Formula  Case  Method  Remark  E_pot relative to the resting slab plus the isolated projectile [eV]
clean W(100)  one impact of a neutral 25 eV He atom, incident along the normal, on a line that passes 1.87 Å from W at the top and 1.94 Å from W at the top, slab at 0 K, at the moment of the greatest force on the projectile  RPBE on r2SCAN geometries  not checked against measurements; one trajectory, not a mean  23.73